Computed values

Formula; Space group; System; Functional; Remark; IP [eV]; measured
BiSbSTe2; R3m; nanosheet, N = 2 layers; PBE0@PBE; doubtful; 5.24; -
(001)-oriented ordered Sn0.5Ge0.5O2 surface; P21/c; 5.1 Å thick film; DFT (LDA); -; 7.54; -
(001)-oriented ordered Si0.5Ge0.5 surface; Pnma; film thickness: 10.3 Å, termination: H; HSEsol; -; 4.83; -
(100)-oriented B3NP2 surface; Imm2; 6.0 Å thick film; DFT-HSE06; -; 6.10; -
(11-20)-oriented AlGa2P3 surface; P3m1; 5.7 Å thick film; WC; -; 5.36; -
(001)-oriented Al2Ga2GeO8 surface; C2/m; 22.9 Å thick film; DFT (LDA); -; 7.02; -
(11-20)-oriented ordered Sr0.5Ca0.5S0.5Te0.5 surface; R3m; 8.8 Å thick film; PBE0@PBE; -; 5.30; -
(100)-oriented tetragonal WO3 surface; P4/ncc; 13.1 Å thick film; r2SCAN+rVV10; -; 8.99; -
(11-20)-oriented Ge2SiC surface; P3m1; 7.1 Å thick film; DFT-r2SCAN; -; 4.82; -
ZrO2; -; thin (100)-oriented layer, thickness ≈ 10 Å; DFT-PBEsol; -; 7.34; -
zinc-blende InSb; F-43m; (110) surface, 4.7 Å film; PBE+D3; -; 4.64; ionisation energy 4.84 eV (single crystal, (110) face, 1x1 surface)
HfZrO4; P21; (100) surface, 15.1 Å film; HSE06@PBE; -; 8.24; -
CSi2; P3m1; (11-20) surface, 6.4 Å film; DFT (LDA); -; 5.05; -
Bi2InSbTe6; Cm; sheet, 2 layers; DFT (LDA); doubtful; 5.14; -
BiSb3Se4Te2; Pm; nanosheet, 1L; r2SCAN+D3(BJ); -; 5.76; -
(110)-oriented zinc blende Sn0.5Ge0.5 surface; -; film thickness: 8.6 Å, termination: H; DFT-PBEsol; -; 4.46; -
(11-20)-oriented ordered Ca0.5Ba0.5S surface; R-3m; 6.3 Å thick film; WC; -; 3.67; -
CaV2O6; C2/m; (110) surface, 3.4 Å film; DFT-PBE; -; 7.13; -
Zn2PI; R3m; nanosheet, N = 4 layers; revPBE+D3(BJ); doubtful; 3.88; -
(100)-oriented ordered MgSn0.5Si0.5N2 surface; I-4; 9.5 Å thick film; DFT-PBEsol; -; 5.38; -
HfSSe; -; nanosheet; DFT-HSE06; doubtful; 6.09; -
(010)-oriented PdLi2O2 surface; Immm; 7.6 Å thick film; DFT-PBE; -; 4.08; -
(100)-oriented SnSi2 surface; I-4m2; film thickness: 4.1 Å, termination: H; SCAN; -; 5.03; -
Bi2Te3; R-3m; nanosheet, N = 2 layers; HSE06+D3(BJ); -; 5.20; Bi2Te3 (R-3m): ionisation energy 5.3 eV (photoemission threshold)
(100)-oriented BaLi2Si surface; Pmmn; 9.3 Å thick film; DFT-PBE; -; 3.01; -
antifluorite Li2S; Fm-3m; (110) surface, 10.1 Å film; RPBE; -; 5.15; -
3R-MoSe2; R3m; sheet, 1 layer; DFT (LDA); -; 5.57; -
4H diamond (C); -; (0001) surface plane, film thickness: 8.3 Å, termination: H; DFT-r2SCAN; -; 3.57; -
(10-10)-oriented MgCd5S5Se surface; P31m; 6.2 Å thick film; DFT-r2SCAN; -; 6.31; -
(11-20)-oriented ordered Sc0.5Ga0.5N surface; P3m1; 8.4 Å thick film; DFT-PBE; -; 4.38; -
LaOBiSe2; -; sheet; DFT-PBE; -; 5.33; -
(11-20)-oriented AlBaSiH surface; P3m1; 10.8 Å thick film; DFT-PBEsol; -; 3.74; -